First-principles data

GeRu2O6 (space group Pbcn)
functional: DFT (r2SCAN)
total magnetic moment per atom: 0.00 μB per atom

Ti3MnC2 (space group P6_3/mmc)
functional: DFT (r2SCAN)
total magnetic moment per atom: 0.00 μB per atom

VNi3P3 (space group P2_1/m)
functional: r²SCAN+rVV10
total magnetic moment per atom: 0.03 μB per atom

Ba2SrGe2 (space group P2_1/c)
functional: DFT (r2SCAN)
remark: the magnetic order is undecided
total magnetic moment per atom: 0.04 μB per atom

WCo4Pd5 (space group Cmmm)
functional: DFT (r2SCAN)
remark: the magnetic order is undecided
total magnetic moment per atom: 0.81 μB per atom

Ga2TiO4Se (space group C2/m)
functional: r²SCAN+U+rVV10
total magnetic moment per atom: 0.00 μB per atom

AuV3O6 (space group Cmc21)
functional: r²SCAN+U
remark: the magnetic order is undecided
total magnetic moment per atom: 0.31 μB per atom

BaHfSnTe5 (space group Pm)
functional: DFT (r2SCAN)
total magnetic moment per atom: 0.00 μB per atom